| Compound | Symmetry | Theory | Bulk modulus B [GPa] |
|---|---|---|---|
| Hf3Ge2 | P4/mbm | DFT-r2SCAN | 143 |
| Mn4AlSiC2 | P-6m2, No. 187 | DFT-r2SCAN | 183 |
| Co2AuSn4 | R-3m, No. 166 | DFT-r2SCAN | 112 |
| hollandite KIr4O8 | I4/m, No. 87 | DFT-r2SCAN | 149 |